Calculated properties

Calculations on tetragonal CrWTa4 [P4/mmm] with r2SCAN yield a net moment of 0.00 μB/atom.
With r2SCAN, we obtain for monoclinic ReRb2O2F4 [C2/m] a net moment of 0.00 μB/atom.